Computed values

With r2SCAN, we obtain for a neutral Au-on-Cr antisite in CrAu2 (I4/mmm) (24-atom cell) an average outward breathing displacement of the defect's nearest neighbours of 0.033 Å and a largest displacement of a host atom of 0.037 Å.